Relaxed structures from a DFT study of the Ga vacancy at the Ga core of the Lomer edge dislocation in GaP (F-43m)

They can include metastable forms and reference structures, such as a clean host or a free molecule. Learned potentials proposed many of the starting structures, and made any amorphous part.

The defect in the dipole's cell (Ga279P280, charge -3), relaxed in r2SCAN:
559
Lattice="19.1433 -19.3605 -1.9294 19.1434 19.3605 1.9258 0 0 15.4207" pbc="T T T"
Ga 19.167 -17.297 -0.002
P 17.359 -15.865 -0.002
P 21.174 -15.917 -0.002
Ga 19.646 -11.763 -0.001
Ga 23.478 -11.798 0
Ga 15.901 -11.659 -0.001
Ga 12.142 -11.495 -0.001
P 21.581 -10.379 0
P 25.472 -10.442 0.005
P 17.812 -10.328 -0.001
P 10.205 -10.243 -0.001
P 14.072 -10.25 -0.002
Ga 8.301 -6.392 -0.002
Ga 12.124 -6.387 -0.003
Ga 15.869 -6.29 -0.001
Ga 19.587 -6.211 -0.002
Ga 23.441 -6.201 -0.002
Ga 27.375 -6.137 -0.003
Ga 31.323 -6.145 -0.005
P 10.209 -5.141 -0.006
P 6.472 -4.993 -0.006
P 13.959 -5.004 -0.005
P 17.664 -4.833 -0.004
P 21.468 -4.82 -0.003
P 25.355 -4.771 -0.002
P 33.347 -4.778 -0.003
P 29.352 -4.664 -0.003
Ga 9.072 -1.105 -0.016
Ga 11.523 -1.08 -0.017
Ga 5.354 -0.755 -0.001
Ga 15.049 -0.768 0.028
Ga 1.475 -0.705 0.001
Ga 18.927 -0.698 -0.005
Ga 22.826 -0.664 -0.003
Ga 35.871 -0.669 -0.003
Ga 26.779 -0.576 -0.003
Ga 31.92 -0.577 -0.003
Ga 12.733 1.675 1.818
P 18.787 -18.645 1.926
Ga 17.579 -14.501 1.926
Ga 21.392 -14.549 1.925
P 23.398 -13.199 1.925
P 19.537 -13.135 1.925
P 15.831 -12.988 1.926
Ga 14.064 -8.952 1.926
Ga 17.818 -8.986 1.926
Ga 21.591 -8.991 1.926
Ga 25.471 -9.021 1.929
Ga 10.207 -8.946 1.925
P 8.273 -7.689 1.925
P 12.139 -7.688 1.924
P 15.945 -7.616 1.924
P 19.688 -7.585 1.925
P 23.523 -7.604 1.927
P 27.418 -7.572 1.925
Ga 10.217 -3.851 1.917
Ga 6.605 -3.676 1.92
Ga 13.846 -3.692 1.927
Ga 17.473 -3.486 1.934
Ga 21.279 -3.442 1.925
Ga 25.22 -3.372 1.925
Ga 33.481 -3.38 1.925
Ga 29.349 -3.232 1.925
P 8.474 -2.381 1.903
P 11.971 -2.412 1.906
P 4.926 -2.108 1.923
P 15.533 -2.141 1.928
P 19.292 -2.062 1.921
P 23.149 -2.031 1.925
P 35.557 -2.033 1.925
P 27.154 -1.928 1.925
P 31.551 -1.93 1.925
Ga 7.885 1.858 1.909
Ga 3.886 2.022 1.924
Ga 16.545 1.999 1.902
Ga 20.391 2.06 1.92
Ga 24.175 2.122 1.924
Ga 34.525 2.122 1.924
Ga 27.7 2.577 1.924
Ga 31 2.577 1.925
P 10.18 2.958 1.9
P 5.975 3.332 1.923
P 14.467 3.322 1.906
P 18.389 3.439 1.921
P 22.199 3.494 1.925
P 25.76 3.775 1.925
P 32.941 3.775 1.925
P 29.351 4.124 1.925
Ga 8.239 7.418 1.927
Ga 12.14 7.351 1.891
Ga 16.071 7.537 1.913
Ga 19.904 7.591 1.923
Ga 23.651 7.699 1.925
Ga 27.412 7.865 1.925
P 10.204 8.86 1.924
P 14.059 8.877 1.921
P 17.968 8.974 1.928
P 21.74 9.033 1.925
P 25.481 9.11 1.925
Ga 16.111 13.141 1.925
Ga 19.976 13.149 1.925
Ga 23.703 13.077 1.923
P 18.09 14.534 1.926
P 21.907 14.536 1.925
P 10.206 -5.14 3.847
P 6.47 -4.997 3.848
Ga 9.018 -1.165 3.848
Ga 11.445 -1.191 3.845
P 7.43 0.531 3.844
P 16.91 0.663 3.849
Ga 10.192 4.403 3.818
Ga 6.147 4.712 3.849
Ga 14.273 4.68 3.833
Ga 18.163 4.801 3.848
P 12.164 5.936 3.844
Ga 10.207 10.299 3.85
Ga 14.072 10.305 3.848
Ga 19.171 -17.297 3.853
P 17.363 -15.865 3.853
P 21.182 -15.917 3.853
Ga 19.651 -11.766 3.853
Ga 23.488 -11.805 3.852
Ga 15.903 -11.66 3.854
Ga 12.142 -11.495 3.854
P 25.486 -10.454 3.852
P 21.589 -10.385 3.851
P 14.072 -10.251 3.853
P 17.816 -10.331 3.853
P 10.205 -10.242 3.853
Ga 8.299 -6.394 3.853
Ga 12.117 -6.394 3.852
Ga 15.871 -6.299 3.853
Ga 19.594 -6.221 3.856
Ga 23.442 -6.2 3.852
Ga 27.378 -6.137 3.852
Ga 31.324 -6.145 3.852
P 13.957 -5.017 3.851
P 17.67 -4.848 3.857
P 21.469 -4.821 3.852
P 25.357 -4.772 3.852
P 33.347 -4.778 3.852
P 29.353 -4.664 3.852
Ga 5.344 -0.771 3.853
Ga 15.11 -0.808 3.851
Ga 1.478 -0.707 3.855
Ga 18.944 -0.714 3.85
Ga 22.827 -0.667 3.852
Ga 35.874 -0.669 3.852
Ga 26.779 -0.576 3.853
Ga 31.921 -0.577 3.852
P 13.025 0.499 3.858
P 3.52 0.672 3.854
P 20.776 0.713 3.852
P 24.659 0.787 3.853
P 34.045 0.787 3.852
P 28.23 1.295 3.852
P 30.472 1.295 3.853
Ga 21.974 4.856 3.852
Ga 25.658 5.099 3.852
Ga 33.039 5.099 3.852
Ga 29.349 5.373 3.852
P 8.238 5.968 3.852
P 16.155 6.152 3.851
P 20.017 6.224 3.853
P 23.722 6.372 3.853
P 27.417 6.579 3.853
P 31.281 6.579 3.852
Ga 17.968 10.361 3.853
Ga 21.742 10.377 3.852
Ga 25.493 10.407 3.852
P 16.025 11.737 3.853
P 12.141 11.782 3.853
P 19.873 11.779 3.854
P 23.617 11.754 3.85
Ga 18.279 15.91 3.854
Ga 22.109 15.896 3.853
P 20.275 17.301 3.853
P 18.787 -18.645 5.781
Ga 17.579 -14.501 5.781
Ga 21.393 -14.549 5.781
P 23.398 -13.198 5.779
P 19.537 -13.135 5.78
P 15.831 -12.988 5.781
Ga 14.062 -8.953 5.781
Ga 17.819 -8.989 5.78
Ga 21.594 -8.996 5.778
Ga 25.472 -9.022 5.776
Ga 10.205 -8.948 5.782
P 8.273 -7.687 5.782
P 12.136 -7.689 5.781
P 15.944 -7.62 5.781
P 19.692 -7.593 5.779
P 23.524 -7.605 5.777
P 27.419 -7.573 5.779
Ga 10.21 -3.868 5.782
Ga 6.593 -3.691 5.782
Ga 13.845 -3.711 5.781
Ga 17.473 -3.487 5.781
Ga 21.281 -3.447 5.781
Ga 25.22 -3.374 5.78
Ga 33.481 -3.38 5.78
Ga 29.35 -3.233 5.78
P 8.464 -2.402 5.782
P 11.97 -2.429 5.782
P 4.925 -2.111 5.783
P 15.516 -2.139 5.781
P 19.291 -2.063 5.781
P 23.148 -2.031 5.78
P 35.558 -2.033 5.779
P 27.153 -1.928 5.78
P 31.551 -1.93 5.78
Ga 7.873 1.83 5.782
Ga 12.581 1.809 5.781
Ga 3.892 2.019 5.783
Ga 16.536 1.999 5.781
Ga 20.388 2.058 5.781
Ga 24.173 2.122 5.781
Ga 34.527 2.122 5.779
Ga 27.7 2.577 5.78
Ga 31.001 2.577 5.78
P 10.203 2.976 5.782
P 5.988 3.332 5.782
P 14.44 3.323 5.781
P 18.379 3.439 5.781
P 22.194 3.495 5.781
P 25.758 3.775 5.78
P 32.942 3.775 5.78
P 29.351 4.124 5.78
Ga 8.259 7.399 5.782
Ga 12.144 7.367 5.782
Ga 16.07 7.538 5.781
Ga 19.906 7.592 5.781
Ga 23.651 7.7 5.781
Ga 27.412 7.865 5.78
P 10.208 8.862 5.782
P 14.062 8.882 5.782
P 17.967 8.972 5.781
P 21.741 9.035 5.78
P 25.481 9.111 5.78
Ga 16.11 13.14 5.782
Ga 19.976 13.149 5.781
Ga 23.7 13.073 5.778
P 18.089 14.533 5.781
P 21.907 14.535 5.78
Ga 19.167 -17.297 7.709
P 17.359 -15.865 7.708
P 21.174 -15.917 7.708
Ga 19.647 -11.764 7.707
Ga 23.479 -11.799 7.705
Ga 15.901 -11.659 7.709
Ga 12.141 -11.495 7.709
P 21.582 -10.381 7.706
P 25.472 -10.442 7.7
P 14.071 -10.25 7.709
P 17.813 -10.329 7.709
P 10.204 -10.242 7.71
Ga 8.3 -6.394 7.712
Ga 12.117 -6.394 7.711
Ga 15.871 -6.3 7.709
Ga 19.595 -6.222 7.705
Ga 23.443 -6.204 7.706
Ga 27.376 -6.138 7.707
Ga 31.324 -6.146 7.709
P 10.206 -5.139 7.718
P 6.47 -4.996 7.716
P 13.958 -5.018 7.712
P 17.671 -4.849 7.704
P 21.47 -4.823 7.708
P 25.356 -4.772 7.707
P 33.347 -4.778 7.708
P 29.352 -4.664 7.707
Ga 9.018 -1.164 7.716
Ga 11.445 -1.192 7.72
Ga 5.344 -0.771 7.713
Ga 15.109 -0.809 7.711
Ga 1.478 -0.706 7.711
Ga 18.944 -0.714 7.711
Ga 22.827 -0.667 7.709
Ga 35.874 -0.669 7.707
Ga 26.779 -0.576 7.708
Ga 31.921 -0.577 7.707
P 7.43 0.532 7.721
P 13.024 0.499 7.704
P 3.52 0.672 7.711
P 16.91 0.663 7.713
P 20.776 0.713 7.709
P 24.659 0.787 7.708
P 34.045 0.787 7.707
P 28.23 1.295 7.708
P 30.472 1.295 7.708
Ga 10.192 4.403 7.745
Ga 6.147 4.712 7.715
Ga 14.273 4.68 7.73
Ga 18.163 4.801 7.715
Ga 21.974 4.856 7.71
Ga 25.658 5.1 7.708
Ga 33.039 5.1 7.707
Ga 29.349 5.373 7.708
P 12.164 5.935 7.72
P 8.238 5.968 7.712
P 16.155 6.152 7.712
P 20.017 6.225 7.709
P 23.722 6.372 7.708
P 27.417 6.579 7.708
P 31.28 6.579 7.707
Ga 10.208 10.299 7.714
Ga 14.072 10.305 7.715
Ga 17.967 10.36 7.71
Ga 21.743 10.378 7.709
Ga 25.493 10.408 7.708
P 16.025 11.737 7.71
P 12.141 11.781 7.71
P 19.872 11.779 7.707
P 23.618 11.755 7.708
Ga 18.279 15.909 7.709
Ga 22.107 15.893 7.709
P 20.276 17.302 7.708
P 18.781 -18.647 9.635
Ga 17.572 -14.501 9.636
Ga 21.377 -14.547 9.636
P 23.374 -13.188 9.631
P 19.526 -13.132 9.635
P 15.826 -12.987 9.636
Ga 14.063 -8.952 9.637
Ga 17.818 -8.986 9.636
Ga 21.59 -8.992 9.635
Ga 25.47 -9.023 9.634
Ga 10.207 -8.947 9.638
P 8.272 -7.689 9.639
P 12.139 -7.688 9.639
P 15.945 -7.616 9.638
P 19.688 -7.586 9.637
P 23.522 -7.605 9.635
P 27.415 -7.571 9.635
Ga 10.218 -3.85 9.649
Ga 6.606 -3.675 9.645
Ga 13.847 -3.692 9.636
Ga 17.473 -3.487 9.627
Ga 21.279 -3.444 9.636
Ga 25.219 -3.373 9.635
Ga 33.481 -3.38 9.635
Ga 29.349 -3.233 9.635
P 4.926 -2.108 9.642
P 15.533 -2.142 9.633
P 19.293 -2.062 9.64
P 23.149 -2.031 9.636
P 35.557 -2.034 9.634
P 27.153 -1.929 9.635
P 31.551 -1.931 9.635
Ga 3.886 2.022 9.641
Ga 20.391 2.06 9.641
Ga 24.175 2.122 9.637
Ga 34.525 2.122 9.634
Ga 27.7 2.577 9.636
Ga 31 2.577 9.635
P 5.975 3.332 9.641
P 18.388 3.438 9.641
P 22.198 3.494 9.637
P 25.76 3.776 9.635
P 32.941 3.775 9.635
P 29.351 4.124 9.635
Ga 8.239 7.417 9.637
Ga 19.904 7.592 9.639
Ga 23.65 7.699 9.636
Ga 27.411 7.865 9.636
P 10.205 8.86 9.64
P 14.059 8.877 9.642
P 17.967 8.974 9.635
P 21.741 9.034 9.636
P 25.481 9.11 9.636
Ga 16.111 13.141 9.638
Ga 19.975 13.147 9.637
Ga 23.701 13.073 9.639
P 18.09 14.533 9.636
P 21.906 14.534 9.637
P 8.475 -2.38 9.662
P 11.973 -2.413 9.658
Ga 12.729 1.674 9.744
Ga 7.885 1.858 9.656
Ga 16.544 1.999 9.66
P 10.18 2.957 9.664
P 14.465 3.321 9.656
Ga 12.14 7.35 9.672
Ga 16.071 7.537 9.65
Ga 15.047 -0.769 11.533
Ga 19.148 -17.297 11.564
P 17.346 -15.863 11.563
P 21.139 -15.912 11.563
Ga 19.645 -11.764 11.564
Ga 23.476 -11.799 11.563
Ga 15.9 -11.659 11.564
Ga 12.142 -11.495 11.565
P 21.579 -10.38 11.564
P 25.47 -10.444 11.563
P 17.811 -10.328 11.565
P 10.205 -10.243 11.565
P 14.071 -10.25 11.565
Ga 8.301 -6.392 11.566
Ga 12.124 -6.388 11.566
Ga 15.869 -6.29 11.564
Ga 19.586 -6.212 11.564
Ga 23.44 -6.202 11.563
Ga 27.374 -6.137 11.563
Ga 31.323 -6.145 11.563
P 10.209 -5.142 11.569
P 6.472 -4.993 11.57
P 13.959 -5.005 11.567
P 17.664 -4.834 11.566
P 21.467 -4.82 11.564
P 25.355 -4.771 11.563
P 33.347 -4.778 11.563
P 29.351 -4.664 11.563
Ga 9.075 -1.102 11.58
Ga 11.524 -1.082 11.581
Ga 5.354 -0.756 11.565
Ga 1.475 -0.705 11.565
Ga 18.927 -0.698 11.566
Ga 22.826 -0.665 11.564
Ga 35.871 -0.669 11.562
Ga 26.778 -0.576 11.563
Ga 31.92 -0.578 11.562
P 7.418 0.547 11.585
P 3.511 0.671 11.566
P 16.907 0.656 11.58
P 20.778 0.71 11.565
P 24.661 0.786 11.564
P 34.042 0.786 11.561
P 28.23 1.295 11.563
P 30.471 1.295 11.563
Ga 10.102 4.396 11.618
Ga 6.118 4.726 11.566
Ga 18.156 4.801 11.578
Ga 21.974 4.856 11.566
Ga 25.658 5.099 11.563
Ga 33.036 5.1 11.562
Ga 29.348 5.373 11.563
P 12.146 5.898 11.582
P 8.195 5.998 11.553
P 16.146 6.144 11.563
P 20.016 6.221 11.564
P 23.722 6.372 11.563
P 27.417 6.579 11.563
P 31.278 6.58 11.563
Ga 10.202 10.299 11.568
Ga 14.073 10.304 11.57
Ga 17.966 10.358 11.566
Ga 21.742 10.376 11.565
Ga 25.493 10.407 11.564
P 16.026 11.738 11.565
P 12.139 11.78 11.565
P 19.871 11.777 11.564
P 23.617 11.753 11.566
Ga 18.279 15.91 11.564
Ga 22.109 15.895 11.564
P 20.275 17.301 11.563
Ga 14.288 4.615 11.672
P 13.112 0.579 11.751
P 18.781 -18.647 13.492
Ga 17.572 -14.501 13.491
Ga 21.377 -14.547 13.491
P 23.374 -13.188 13.495
P 19.526 -13.131 13.493
P 15.827 -12.987 13.492
Ga 14.065 -8.95 13.492
Ga 17.816 -8.984 13.492
Ga 21.589 -8.991 13.491
Ga 25.47 -9.022 13.492
Ga 10.208 -8.946 13.492
P 8.273 -7.689 13.492
P 12.14 -7.688 13.492
P 15.944 -7.613 13.492
P 19.687 -7.584 13.492
P 23.521 -7.604 13.492
P 27.415 -7.571 13.491
Ga 10.222 -3.846 13.492
Ga 6.613 -3.665 13.492
Ga 13.855 -3.671 13.491
Ga 17.449 -3.46 13.491
Ga 21.274 -3.439 13.491
Ga 25.218 -3.372 13.49
Ga 33.481 -3.379 13.49
Ga 29.348 -3.232 13.49
P 8.484 -2.373 13.492
P 11.971 -2.408 13.493
P 4.928 -2.103 13.493
P 15.521 -2.102 13.491
P 19.289 -2.058 13.491
P 23.147 -2.031 13.491
P 35.557 -2.033 13.49
P 27.153 -1.929 13.49
P 31.551 -1.931 13.49
Ga 3.842 2.03 13.493
Ga 7.806 1.95 13.492
Ga 16.465 2.056 13.491
Ga 20.387 2.064 13.491
Ga 24.176 2.122 13.491
Ga 34.517 2.121 13.489
Ga 27.7 2.577 13.49
Ga 30.997 2.577 13.49
P 9.98 2.974 13.492
P 14.334 3.157 13.492
P 5.883 3.353 13.493
P 18.383 3.42 13.491
P 22.2 3.492 13.491
P 25.76 3.775 13.491
P 32.936 3.776 13.49
P 29.349 4.124 13.49
Ga 12.132 7.346 13.492
Ga 8.237 7.41 13.492
Ga 16.07 7.528 13.492
Ga 19.904 7.59 13.492
Ga 23.65 7.699 13.491
Ga 27.412 7.865 13.491
P 10.2 8.86 13.492
P 14.057 8.874 13.492
P 17.965 8.97 13.492
P 21.74 9.033 13.491
P 25.481 9.109 13.491
Ga 16.112 13.142 13.492
Ga 19.976 13.148 13.492
Ga 23.703 13.077 13.493
P 18.091 14.534 13.492
P 21.907 14.535 13.492
P 13.113 0.578 15.232
Ga 14.289 4.616 15.311
P 7.418 0.547 15.401
P 3.511 0.67 15.42
P 16.907 0.657 15.402
P 20.778 0.71 15.417
P 24.661 0.786 15.418
P 34.042 0.786 15.418
P 28.23 1.295 15.418
P 30.471 1.295 15.418
Ga 10.101 4.397 15.367
Ga 6.118 4.726 15.419
Ga 18.156 4.801 15.405
Ga 21.974 4.856 15.417
Ga 25.658 5.099 15.418
Ga 33.036 5.1 15.418
Ga 29.348 5.373 15.418
P 12.146 5.898 15.403
P 8.195 5.998 15.431
P 16.147 6.145 15.421
P 20.016 6.221 15.418
P 23.722 6.372 15.418
P 27.417 6.579 15.418
P 31.279 6.58 15.418
Ga 10.202 10.299 15.417
Ga 14.073 10.304 15.414
Ga 17.966 10.358 15.418
Ga 21.742 10.376 15.418
Ga 25.493 10.407 15.418
P 16.026 11.738 15.419
P 12.139 11.781 15.419
P 19.871 11.778 15.419
P 23.617 11.753 15.418
Ga 18.28 15.911 15.419
Ga 22.113 15.9 15.419
P 20.276 17.302 15.419
